Simulation summary

At the r²SCAN level, a ScSi/AlAs(001) stack shows an interface energy of 0.410 J/m².

According to HSE06 + SOC, GaAs/In0.5Al0.5As0.5625P0.4375 on In0.5Al0.5As0.5625P0.4375(001) has an electron barrier from the first layer into the second of 0.421 eV, a hole barrier from the first layer into the second of 0.530 eV, a computed first layer's gap of 0.951 eV and a computed second layer's gap of 1.90 eV.

According to r2SCAN+rVV10, the hexagonal BaAl₂O₄(0001)/tetragonal SrS₂(001) interface has a work of separation of 0.657 J/m², a shortest distance across of 2.36 Å and an interface dipole of -0.747 eV.

At the r2SCAN+rVV10 with HSE06 band edges level, a vertical MgBr₂/WS₂ heterostructure of monolayers (remark: this method failed a lab check: barrier for holes) shows a hole barrier from the lower sheet into the upper of 2.18 eV.

At the r2SCAN with HSE06 band edges level, an Y/InP(110) stack (remark: this method failed a lab check: a barrier's change between two contacts on one III–V crystal; this method failed a lab check: a barrier's change between two nitrides or other such compounds on Si or Ge) shows an electron barrier of -0.180 eV and a hole barrier of 1.52 eV.

According to r2SCAN+rVV10, F-43m GaP(110) on R-3m RbLaSe2(10-14) has a work of separation of 0.387 J/m², a shortest distance across of 2.53 Å and an interface dipole of 1.04 eV.

According to r2SCAN+rVV10, the cubic TiN(100)/cubic GaP(110) interface (remark: this method failed a lab check: work of separation) has a work of separation of 0.897 J/m².

According to r2SCAN+rVV10 with HSE06 band edges, the monoclinic CuNbO₃(021)/hexagonal MoTe₂(0001) heterojunction has a valence offset (film less substrate) of -1.11 eV and a conduction offset (film less substrate) of -0.0757 eV.

At the r2SCAN+rVV10 level, P4/nmm CuMnAs(110) on P-3m1 MgCl2(0001), fit 2 (remark: this method failed a lab check: work of separation) shows a work of separation of 0.280 J/m².

At the r²SCAN level, B33 NiTi shows a bulk modulus of 168 GPa. In the lab, NiTi (phase not stated) shows a bulk modulus of 140 GPa.

According to r2SCAN+rVV10 with HSE06 band edges, 1L α-In₂Se₃ (octahedral In down) on a 1T-TaSe₂ electrode (remark: this method failed a lab check: a barrier's change between two contacts, against spectra) has an electron barrier of -0.115 eV and a hole barrier of 1.65 eV.

At the r2SCAN+rVV10 level, Pbcn AlTaO4(010) on C2/c BiVO4(11-1) shows a work of separation of 0.856 J/m², a shortest distance across of 1.85 Å and an interface dipole of 1.01 eV.

At the r²SCAN level, the Ru₃Lu/HfO₂ interface (remark: a learned potential made the glass; this method failed a lab check: effective work function on HfO₂) shows an effective work function of 3.81 eV.

According to r2SCAN+rVV10 with HSE06 band edges, a cubic Cu(100) contact on cubic CaO(100) (remark: this method failed a lab check: a barrier's change between two metals on one substrate) has an electron barrier of 2.49 eV and a hole barrier of 2.82 eV.

At the r2SCAN+rVV10 level, the hexagonal LaSeF(0001)/hexagonal MoS₂(0001) interface shows a work of separation of 0.211 J/m², a shortest distance across of 2.80 Å and an interface dipole of -0.217 eV.

At the r²SCAN level, AlCa₃Si₃ (Imm2) shows a net magnetic moment of 0.00 μB per atom.

According to r2SCAN+rVV10, the monoclinic Sr₂B₂O₅(001)/trigonal BaSb₂O₆(101̄1) interface, fit 2 has a work of separation of 1.06 J/m², a shortest distance across of 2.05 Å and an interface dipole of -1.68 eV.

At the evGW0 level, Ruddlesden-Popper ZrBa₂O₄ shows a computed band gap of 5.45 eV.

At the r²SCAN level, the Sb₃Ru/HfO₂ interface (remark: a learned potential made the glass; this method failed a lab check: effective work function on HfO₂) shows an effective work function of 4.84 eV.

At the r2SCAN+rVV10 level, the tetragonal In(101)/trigonal TiSe₂(0001) interface shows a work of separation of 0.692 J/m², a shortest distance across of 2.86 Å and a contact potential of -1.62 eV.

At the r2SCAN+rVV10 level, the hexagonal MoN(101̄0)/orthorhombic SrZrO₃(010) interface (remark: this method failed a lab check: work of separation) shows a work of separation of 2.30 J/m².

According to r2SCAN+rVV10 with HSE06 band edges, the cubic BaZrO₃(100)/orthorhombic Ba₅Sb₄(100) heterojunction has a valence offset (film less substrate) of -3.59 eV and a conduction offset (film less substrate) of 0.379 eV.

According to r2SCAN+rVV10 with HSE06 band edges, Co(0001)/SrO(110) has an electron barrier of 1.53 eV.

According to r2SCAN+rVV10 with HSE06 band edges, Fm-3m RbBr(100) on P42/mnm Bi2MgO6(100) has a valence offset (film less substrate) of 0.465 eV and a conduction offset (film less substrate) of 4.76 eV.

At the HSE level, CaBe2As2 (P-3m1) shows a computed band gap of 1.26 eV.

According to r2SCAN+rVV10, the cubic NbN(100)/orthorhombic YScO₃(001) interface (remark: this method failed a lab check: work of separation) has a work of separation of 2.24 J/m².

At the r2SCAN+rVV10 with HSE06 band edges level, a vertical InOCl/WSe₂ heterostructure of monolayers shows an electron barrier from the lower sheet into the upper of -0.914 eV.

According to r2SCAN+rVV10, the hexagonal Mg(0001)/hexagonal NbN(101̄0) interface, fit 3 has a work of separation of 1.84 J/m², a shortest distance across of 2.05 Å and a contact potential of -1.73 eV.

At the r2SCAN+rVV10 level, the cubic Co₂FeAl(110)/TaN(101̄1) (P6̄m2) interface, fit 4 shows a work of separation of 4.57 J/m², a shortest distance across of 2.43 Å and a contact potential of 0.575 eV.

At the r2SCAN+rVV10 level, the cubic YH₂(111)/cubic Al(100) interface, fit 4 shows a work of separation of 1.47 J/m², a shortest distance across of 2.19 Å and a contact potential of -1.42 eV.

At the r2SCAN+rVV10 level, the hexagonal Re(101̄0)/cubic CaS(100) interface shows a shortest distance across of 2.45 Å and an interface dipole of 1.80 eV.

At the r2SCAN+rVV10 with HSE06 band edges level, the rhombohedral RbYS₂(101̄4)/orthorhombic CsS(010) heterojunction, fit 3 shows a valence offset (film less substrate) of -0.572 eV and a conduction offset (film less substrate) of -0.0548 eV.